Computed values

According to r²SCAN, RuIrF6 [R-3] (at 300 K) has a frequency at 50% cumulative lattice thermal conductivity for 100 nm grains of 80 1/cm and a frequency at 90% cumulative lattice thermal conductivity for 100 nm grains of 182 1/cm.

At the r2SCAN+U level, MnTe6O13 [R-3, No. 148] (for T = 300 K) shows a frequency at 50% cumulative lattice thermal conductivity for 100 nm grains of 33 1/cm and a frequency at 90% cumulative lattice thermal conductivity for 100 nm grains of 225 1/cm.

According to r2SCAN+rVV10, BeI2 [I41/acd] (at 300 K) has a frequency at 50% cumulative lattice thermal conductivity for 100 nm grains of 24 1/cm and a frequency at 90% cumulative lattice thermal conductivity for 100 nm grains of 88 1/cm.

According to r²SCAN, Sr3N2 (strontium nitride) [R-3, No. 148] (for T = 300 K) has a frequency at 50% cumulative lattice thermal conductivity for 100 nm grains of 57 1/cm and a frequency at 90% cumulative lattice thermal conductivity for 100 nm grains of 147 1/cm.

At the r2SCAN+rVV10 level, La3CuSiSe7 [P6_3, No. 173] (for T = 600 K) shows a frequency at 50% cumulative lattice thermal conductivity for 100 nm grains of 36 1/cm and a frequency at 90% cumulative lattice thermal conductivity for 100 nm grains of 89 1/cm.

At the r²SCAN level, beta-tungsten monoboride (for T = 300 K) shows a frequency at 50% cumulative lattice thermal conductivity for 100 nm grains of 121 1/cm and a frequency at 90% cumulative lattice thermal conductivity for 100 nm grains of 176 1/cm.

At the r²SCAN level, SrPd4O8 [R-3m, No. 166] (for T = 600 K) shows a frequency at 50% cumulative lattice thermal conductivity for 100 nm grains of 104 1/cm and a frequency at 90% cumulative lattice thermal conductivity for 100 nm grains of 320 1/cm.

At the r2SCAN+rVV10 level, K3BAs2 [C2/c, No. 15] (for T = 300 K) shows a frequency at 50% cumulative lattice thermal conductivity for 100 nm grains of 34 1/cm and a frequency at 90% cumulative lattice thermal conductivity for 100 nm grains of 87 1/cm.